DFT results

Compound  Space group  Functional  Remark  Direction-averaged linear CTE at room temperature from PBEsol [×10⁻⁶ K⁻¹]  Mean linear CTE (300–1000 K, PBEsol) [×10⁻⁶ K⁻¹]  Thermodynamic Gruneisen parameter γth from PBEsol at room temperature  Isochoric thermal pressure coefficient at room temperature calculated with the PBEsol functional [MPa/K]
RhU2C2  #139  PBEsol, quasi-harmonic to first order  -  6.7  7.7  1.44  3.66
MnSn2  I4/mcm  PBEsol, quasi-harmonic to first order  relaxed again to a volume 10% smaller than its try's  17.4  17.6  1.86  3.94